When (benzene)(1,3-cyclohexadiene)ruthenium adsorbed on amorphous SiO2 with 2.1 OSiMe3 and 2.1 OH per nm² (not dissociated, surface concentration 0.69E14 cm-2) is calculated with r2SCAN+rVV10 (remark: one small patch, and a learned potential made the glass; the surface is metastable, as it has a lower form), the shortest non-bonded adsorbate H to surface O distance is 2.64 Å, the largest change in Ru-C bond length on adsorption is 0.038 Å and the largest C-C bond length change upon adsorption is 0.015 Å.